Computed values

harmonic transition-state theory on optB88-vdW//rev-vdW-DF2 predicts that dissociation of adsorbed SiF2I2 into SiF2I* and I* on Si-terminated CoSi2(111) (remark: the same calculation in rev-vdW-DF2 missed its lab check on barriers) has a log10 kf(200 °C) in s⁻¹ of 7.3, a log10 kf(300 °C) in s⁻¹ of 8.3, a log10 kf(400 °C) in s⁻¹ of 8.9, a log10 of the site-normalized backward rate constant in s⁻¹ at unit coverages, 300 °C of -2.5 and a log10 of the reaction probability per gas-surface collision at 300 °C of -4.0.
LAK on r2SCAN geometries predicts that a Ga atom (bonded to 4 O; 3.58 Å from the defect) at an O vacancy (charge +2; the missing O was bonded to 3 In; nearest metals In at 2.3 Å, In at 2.6 Å, In at 2.7 Å, Ga at 2.8 Å and Ga at 3.1 Å) in InGaZnO4 quenched into the amorphous state at 3 K ps⁻¹ (remark: such values missed their lab check; a learned potential made the glass) has a quadrupole interaction constant C_Q of the ⁷¹Ga nucleus of -14.0 MHz.
r2SCAN with HSE06 band edges predicts that interstitial Zn in ZrO2 [Pca21] (in the growth that favours it most, with chemical potentials relative to the elements of 0 eV for Zn) (remark: a lower state may be missing; not checked against measurements) has a formation energy E_f of the defect with charge +2 for a Fermi level at the top of the valence band of -2.96 eV, a formation energy E_f of the defect with charge +1 for a Fermi level at the top of the valence band of 1.39 eV, a formation energy E_f of the defect with charge 0 for a Fermi level at the top of the valence band of 5.27 eV and a formation energy with the Fermi level at midgap of 2.53 eV.
LC-ωPBE-D3(BJ)/SMD//B3LYP-D4 gives HF + Zr(OH)3(OZrF3) → ZrF4 + Zr(OH)4 (in water) (un-ionized molecules at 1 M in pure water, without explicit solvation) (remark: checked against only a few measurements; the continuum hydrates HF too weakly) a ΔG of reaction (25 °C) of -34.3 kJ/mol.
HSE06 predicts that O-site N complexed with added H near the boundary between amorphous Al2O3 and the (001) face of bixbyite In2O3 (in bixbyite In2O3, 7.2 Å from interface 1) (remark: one site in one model; the passivant doesn't stay bonded at the defect) has a net spin moment, q = +3 of 1 Bohr magnetons and a largest local magnetic moment by Hirshfeld analysis, on N, charge state +3 of 0.56 Bohr magnetons.
ωB97M-V//ωB97X-D3(BJ) gives the gas-phase dissociation Si(NEt2)⁺ → Si + NEt2⁺ (rearranged) (remark: not checked against measurements) an E_diss at 0 K of 3.08 eV.
HSE06 on r2SCAN+rVV10 geometries gives a free-standing HfO2 slab (parent phase: polar orthorhombic Pca21, orientation: (011), cation layers: 4) (polar axis along c, 3 H2O adsorbed on each surface and 1 H⁺ transferred from the positive to the negative surface per 37 Å² cell) (remark: not checked against measurements) a surface energy γ (mean of both faces, relative to the crystal and free H2O at 0 K) of -0.09 J/m², an energy measured from the monoclinic (P21/c) bulk and a reservoir of free H2O at 0 K of 19.7 meV per cation, an energy of the parent bulk crystal relative to the bulk monoclinic (P21/c) phase of 72.4 meV per cation and a ΔE per cell for H2O uptake by the bare film (ΔE < 0 is favorable) of -8.360 eV.
rev-vdW-DF2 predicts that the reaction TiCl4(g) + 1/2 [AlCl3]2(g) + 7/2 H2(g) → TiAl(s) + 7 HCl(g) (remark: this method missed its lab check, putting depositions too far uphill) has a ΔEel for the reaction of 7.61 eV, a ΔG at 200 °C with each gas at 1 bar of 6.19 eV, a ΔG at 300 °C with each gas at 1 bar of 5.90 eV and a ΔG at 400 °C with each gas at 1 bar of 5.60 eV.
r2SCAN predicts that TaN [P-6m2] (WC-type structure, in compression along [0001], other stresses relaxed) has an interatomic distance of the most elongated Ta-N neighbor pair at 0% strain in compression of 2.226 Å, an interatomic distance of the most elongated Ta-N neighbor pair at 0.8% strain in compression of 2.220 Å, an interatomic distance of the most elongated Ta-N neighbor pair at 2% strain in compression of 2.212 Å, an interatomic distance of the most elongated Ta-N neighbor pair at 4% strain in compression of 2.199 Å, an interatomic distance of the most elongated Ta-N neighbor pair at 6% strain in compression of 2.186 Å and an interatomic distance of the most elongated Ta-N neighbor pair at 8% strain in compression of 2.174 Å.
optB88-vdW//rev-vdW-DF2 predicts that the reaction Al(CH3CH(CH2)CH3)(CH2CHCH2)* → Al(CH3CH(CH2)CH3)* + CH2CHCH2* on Al/Rh-terminated RhAl(110) (remark: the same calculation in rev-vdW-DF2 missed its lab check) has a forward activation barrier from the adsorbed reactant of 0.26 eV.
r2SCAN predicts that an O atom (bonded to 1 In and 2 Ga; 3.42 Å from the defect) at an O vacancy (charge 0; the missing O was bonded to 1 In and 2 Ga; nearest metals Ga at 2.0 Å, In at 2.1 Å, Ga at 2.3 Å, In at 2.4 Å and In at 3.2 Å) in indium gallium oxide (amorphous, 2 In per 1 Ga) (remark: such values missed their lab check; a learned potential made the glass) has a ¹⁷O NMR quadrupolar coupling parameter C_Q of -2.56 MHz and an asymmetry ηQ of the quadrupole coupling tensor of 0.31.
HSE06 at r2SCAN's lattice gives F on N's site next to a vacancy of Ga in wurtzite GaN [P63mc] (charge -1, Cs symmetry) an average F–Ga bond length (3 bonds of the defect F, 72-site supercell, single k-point) of 2.089 Å.
r2SCAN-D4//ωB97X-D3(BJ) gives the dissociative attachment of a free electron to HfCl4(NH3) (gas phase, products HfCl3(NH3)⁻ and Cl) (remark: not checked against measurements) a 0 K thermochemical limit for the reaction of 4.41 eV.
PBEsol + Boltzmann transport gives 9R Li [R-3m, No. 166] an a-axis phonon-limited resistivity at 295 K of 10.3 μΩ-cm, a ρph along the c axis at 295 K of 9.74 μΩ-cm and a direction-averaged phonon-limited resistivity at 295 K of 10.1 μΩ-cm.
r2SCAN predicts that the (0001) MoP surface [P-6m2, No. 187] (WC-type structure, 15.9 Å slab, with a stepped cut in a cell of 3.24 × 5.60 Å, for the Mo atom 1.53 Å below the outermost atom) has a net Bader charge of 0.72 e and a nearest Mo–P separation of 2.408 Å.
r2SCAN+rVV10//rev-vdW-DF2 gives the reaction MoO2Br* → MoO2* + Br* on Mo(321) (remark: the same calculation in rev-vdW-DF2 missed its lab check) a forward activation barrier from the adsorbed reactant of 0.01 eV.